First-principles data

GaAs(100)-(2×2), ending in As-S pairs, recoil ejection of S from the surface, single MD trajectory, 7.263 eV outward normal recoil of S (2 S-Ga, 1 S-As surface bonds, depth 0.35 Å below the top atom), cell area 1.28 nm², 0 K; r2SCAN molecular dynamics; backward pull on the S atom 8.2 fs into the trajectory 2.09 eV/Å; backward pull on the S atom 17.11 fs into the trajectory 3.09 eV/Å; backward pull on the S atom 25.59 fs into the trajectory 3.26 eV/Å; backward pull on the S atom 37.97 fs into the trajectory 2.45 eV/Å; backward pull on the S atom 53.56 fs into the trajectory 0.87 eV/Å; backward pull on the S atom 71.24 fs into the trajectory 0.64 eV/Å